Computed values

At the GW (G0W0 from PBE) level, ordered InSe0.25S0.75 (P1) shows a calculated energy gap of 1.83 eV.